First-principles data

A Ga atom occupying a Pd lattice site in CsCl-type AlPd (25% Ga) was studied in MS-B86bl, where its average DOS within approximately ±0.4 eV of the Fermi level equals 0.267 states/eV per atom.